With hybrid DFT (HSE06), we obtain for a defect pair of a N atom occupying an O lattice site and a N atom occupying an O lattice site in c-indium oxide (charge +3, spin 1/2, about C1 symmetry, nucleus: In with 5 O at 2.09 to 2.18 Å, 3.58 Å from the atom with the most spin) (remark: the isotropic part lacks core polarization) a ¹¹⁵In hyperfine A-tensor eigenvalue with the smallest absolute value of 7.79 MHz, a principal ¹¹⁵In hyperfine coupling constant of intermediate magnitude of 8.13 MHz and a largest-magnitude principal component of the indium-115 hyperfine interaction of 13.2 MHz.